DFT results

## 4H-SiC in P6_3mc, No. 186, Cl substitutional on C neighboring a Si vacancy, 4H polytype, charge +1, spin 1, on the hexagonal site of Si and the quasi-cubic site of C, about Cs symmetry, nucleus: C with 4 Si at 1.88 to 1.89 Å, 2.96 Å from the atom with the most spin, mean of 2 alike
HSE results
smallest-magnitude principal value of the ¹³C hyperfine tensor: 5.52 MHz
¹³C hyperfine tensor eigenvalue with the second-largest absolute value: 5.59 MHz
¹³C hyperfine principal value Azz (largest in magnitude): 10.5 MHz
core contribution to A_iso(¹³C): -1.57 MHz